Within r2SCAN+D4, rhombohedral Zn3Be2Se4Te in R3m (-2% biaxial strain in the (11-20) plane) is found to have an average volume per atom of 20.8 Å^3/atom.